First-principles data

- NiAl [No. 221], adsorbed atomic Cl on the (110) surface, unreconstructed vicinal (5 4 -1) surface, step along [1-11], 10.5 Å terraces, one Cl per 9.9 Å of step, Cl at mid-terrace bonded to 1 terrace Ni and 2 terrace Al: r2SCAN+rVV10 on rescaled PBEsol geometries (remark: not checked against measurements) relative energy ΔE with respect to the most favorable terrace site 0.06 eV
- W [No. 229], adsorbed atomic O on the (110) surface, O adsorbed at the step and coordinated to 2 W in the edge row, on unreconstructed stepped (5 4 -1) with 11.6 Å terraces and steps parallel to [1-11], one O every 8.2 Å along the step: GGA-PBEsol (remark: not checked against measurements) relative energy ΔE with respect to the most favorable terrace site -0.28 eV
- RuAl [No. 221], adsorbed atomic Cl on the (110) surface, unreconstructed vicinal (5 4 -1) surface, step along [1-11], 10.9 Å terraces, one Cl per 10.3 Å of step, Cl at mid-terrace bonded to 2 terrace Ru and 1 terrace Al: r2SCAN+rVV10 on rescaled PBEsol geometries (remark: not checked against measurements; run without spin, though a magnetic state may lie lower) relative energy ΔE with respect to the most favorable terrace site 0.09 eV
- Ru [No. 194], adsorbed atomic I on the (0001) surface, unreconstructed stepped (01-19) slab, B-type steps (close-packed, triangular microfacet) alternating with A-type, terraces 10.5 Å wide on average, I adatom on an hcp site at the centre of the terrace, 3-fold coordinated by terrace Ru, 8.1 Å of step per adatom: r2SCAN+rVV10 on rescaled PBEsol geometries (remark: not checked against measurements) relative energy ΔE with respect to the most favorable terrace site 0.06 eV
- Co [No. 225], adsorbed atomic N on the (111) surface, (1×1) (332) vicinal, B step (close-packed, triangular microfacet), w = 11.3 Å, step-site N with 1 + 1 + 2 Co neighbours (terrace + edge + foot), N spacing along the step 7.3 Å: RPBE on rescaled PBEsol geometries (remark: not checked against measurements) relative energy ΔE with respect to the most favorable terrace site 0.00 eV
- TiN [No. 225], adsorbed atomic Cl on the (100) surface, Cl bound to 1 terrace Ti midway between steps, Cl–Cl spacing 8.4 Å parallel to the steps, which run along [010] between 10.5 Å terraces on non-reconstructed vicinal (501): GGA-PBEsol (remark: not checked against measurements) relative energy ΔE with respect to the most favorable terrace site 0.05 eV